Calculated properties

compound & space group & system & measured & method & remark & result \\
\hline
Janus SnSSe & P3m1 & - & - & PET-OMAD-S+D3(BJ) (machine-learned potential) & - & atomic volume 22.3 Å^3/atom \\
stannous fluoride (SnF$_{2}$) & P4$_{1}$2$_{1}$2 & (001)-oriented surface, 8.5 Å film & - & PBE & - & electron affinity χ 2.01 eV \\
MgZnO2 & R3m & (11-20) surface, 4.9 Å film & Mg0.5Zn0.5O (alloy): band gap 4.5 eV (film) & HSE06 & - & theoretical bandgap energy 3.61 eV \\
Pd$_{2}$GaSb(100) slab & Pmn2$_{1}$ & 3.7 Å film & - & PBEsol & - & mean nearest-neighbour (NN) spacing 2.454 Å; geometric slab thickness excluding atomic radii 2.682 Å; min. internuclear distance 2.390 Å \\
Ti2ZrCN2 & I4mm & (110) surface, 8.7 Å film & - & PBEsol & - & work function Φ 2.93 eV \\
AlGaN$_{2}$ & Cm & neutral vacant gallium site, under -1% of biaxial strain in the (11-20) plane, 32-atom cell, from the pure elements & - & AM05 & doubtful: it includes the strain energy of another functional's geometry & formation energy 7.69 eV \\
Ga$_{2}$Al$_{3}$P$_{3}$As$_{2}$(100) slab & Imm2 & 7.9 Å film & - & LDA & - & E$_{vac}$ − E$_{VBM}$ 5.55 eV \\
GaH3 & Fd-3m & - & - & PET-OMat-S (machine-learned potential) & - & ΔE$_{f}$ 0.22 eV/atom \\
InGa$_{2}$AlAs$_{4}$ & Cm & - & - & PBE & - & incompressibility 58 GPa \\
IrPtCoAl$_{3}$(110) slab & P4mm & 6.1 Å film & - & PBEsol & - & N(E) within ~0.2 eV of E$_{F}$ 0.732 states/eV per atom \\
GaAlSe$_{3}$(010) slab & Cc & 6.8 Å film & - & PBEsol & - & electron affinity χ 4.27 eV \\
PbCdSnTe$_{3}$ & P3m1 & neutral antisite tin on the tellurium sublattice (next to 3 Pb and 3 Sn), 24-atom cell, from the pure elements & - & PET-OMat-S (machine-learned potential) & - & formation energy 1.59 eV \\
VReSi4 & #12 & - & - & PET-OMat-S (machine-learned potential) & - & atomic volume 12.9 Å^3/atom \\
SnPtTe4 & P2/m & neutral Te vacancy (next to 2 Pt and 1 Sn), 24-atom cell & - & optB88-vdW & - & N(E) within ~0.4 eV of E$_{F}$ 0.493 states/eV per atom \\
K$_{2}$NaAlAs$_{2}$(010) slab & Ibam & 15.1 Å film & - & PBE & - & specific surface energy 0.16 J/m² \\
TiNbCo$_{4}$ & F$\bar{4}$3m & - & - & PBE & - & N(E) within ~0.4 eV of E$_{F}$ 1.522 states/eV per atom; spin polarization around the Fermi energy -12.36 %; maximum site-projected spin moment 0.467 μB \\
PbCdI4 & P2/m & sheet, 1 layer & - & LDA (VWN) & - & theoretical bandgap energy 2.14 eV \\
LaYNb$_{2}$O$_{8}$ & C2 & neutral vacant oxygen site (site 2 of 4), 24-atom cell, from the pure elements & - & MACE-MPA-0 (machine-learned potential) & - & formation energy 5.71 eV \\
ZrSeTe & P3m1 & sheet, 3 layers & - & LDA & doubtful & work function Φ 5.32 eV \\
AuBeSb & Cmc2$_{1}$ & neutral vacant gold site, 24-atom cell, from the pure elements & - & MACE-MPA-0 (machine-learned potential) & - & formation energy 0.35 eV \\
β-silicon nitride(0001) slab & - & 7.3 Å film & - & PBE+D3(BJ) & - & E$_{vac}$ − E$_{VBM}$ 5.72 eV \\
WTaGeSi$_{3}$ & P4mm & - & - & PBEsol & - & atomic volume 14.2 Å^3/atom \\
Hf$_{2}$Zr$_{2}$C$_{3}$N & R$\bar{3}$m & - & - & PET-OMat-S (machine-learned potential) & - & elastic stiffness c44 170.7 GPa; ν$_{H}$ 0.209; polycrystalline P-wave velocity 6.826 km s⁻¹; transverse acoustic velocity v$_{T}$ in polycrystalline form 4.139 km s⁻¹; elastic Debye temperature θ$_{D}$ 585.0 K \\
Pt$_{2}$Ni$_{2}$SiGe$_{3}$ & Pm & zinc-for-platinum substitution (next to 5 Ge, 4 Ni and 1 Si), 1 in 8 & - & r²SCAN & - & substitution energy E$_{sub}$ 1.98 eV \\